At the DFT (PBE) level, R8 Ge (R-3) (under +1% of biaxial strain in the (0001) plane) shows a density of states within about 0.4 eV of the Fermi level of 0.177 states/eV per atom.

According to DFT (PBE), Hf_i^0 in YHfZr2 (P3m1) (48-atom host supercell) has a density of states within about 0.4 eV of the Fermi level of 1.117 states/eV per atom.

At the DFT (PBEsol) level, RbAu4In2 (I4/mcm) shows a density of states within about 0.4 eV of the Fermi level of 0.362 states/eV per atom.

At the optB88-vdW level, Sb substituting for Te (next to 3 Re) in ReMoS2Te2 (P3m1) (1 in 8) shows a density of states within about 0.4 eV of the Fermi level of 0.317 states/eV per atom.

At the DFT (PBEsol) level, TiSn3S4Se4 (C2/m) (remark: doubtful: the average over energy may be far from the value at the Fermi level itself, and can even change the other way) shows a density of states within about 0.4 eV of the Fermi level of 0.311 states/eV per atom.

At the DFT (r2SCAN) level, TaVN2 (P3) shows a density of states within about 0.4 eV of the Fermi level of 0.281 states/eV per atom.

At the LAK level, Hg_Au in AuCuSn2 (P-3m1) (25% Hg-doped) (remark: doubtful: differences from other cells or methods may come from unequal k-meshes, smearings or other settings) shows a density of states within about 0.4 eV of the Fermi level of 0.328 states/eV per atom.

At the rSCAN level, a neutral N vacancy in MoRuN2 (P63/mmc) (32-atom cell) shows a density of states within about 0.4 eV of the Fermi level of 0.664 states/eV per atom.

At the DFT (PBE) level, Nb substituting for W in WMoGe2Si2 (P4mm) (1 in 4) shows a density of states within about 0.4 eV of the Fermi level of 0.242 states/eV per atom.

According to LAK, NbSnS4 (P2/m) has a density of states within about 0.4 eV of the Fermi level of 0.343 states/eV per atom.

According to DFT (r2SCAN), O_B in V5B2Si (Fmmm) (site fraction 1/8) has a density of states within about 0.4 eV of the Fermi level of 0.371 states/eV per atom.

At the PBE+D3(BJ) level, Br_S (site 1 of 4) in Mo3ReS8 (Pmm2) (6.25% Br-doped) shows a density of states within about 0.4 eV of the Fermi level of 0.365 states/eV per atom.

At the DFT (r2SCAN) level, Ga_As^0 in ordered GaAs0.5Sb0.5 (P3m1) (36-atom host supercell) shows a density of states within about 0.4 eV of the Fermi level of 0.183 states/eV per atom.

According to DFT (PBE), V_C^0 (site 2 of 3) in TiHf3C3N (R3m) (32-atom host supercell) has a density of states within about 0.4 eV of the Fermi level of 0.228 states/eV per atom.

At the AM05 level, HfTiBN (R3m) shows a density of states within about 0.4 eV of the Fermi level of 0.241 states/eV per atom.

According to r²SCAN+SOC, V_Zr^0 (next to 4 C and 2 N) in Zr2CN (P4/mmm) (32-atom host supercell) has a density of states within about 0.4 eV of the Fermi level of 0.211 states/eV per atom.